Task: estimate the PBE0-D3(BJ)/SMD//B3LYP-D4 with no outer waters result for the [MoOF(OH)₃(H₂O)]⁻ + H⁺ + e⁻ ⇌ [MoF(OH)₄(H₂O)]⁻ couple in water (remark: the same calculation in ωB97M-V/SMD missed its lab check; the method's mean absolute error on like measurements is 0.38 V).
Answer: E° vs SHE -0.59 V

Task: estimate the ωB97M-V/SMD//B3LYP-D4 with 12 explicit outer waters result for [WO₂Cl(OH)(H₂O)₂](aq) + e⁻ ⇌ [WOCl(OH)₃(H₂O)]⁻(aq) (remark: the method's mean absolute error on like measurements is 0.19 V).
Answer: E° vs SHE -0.39 V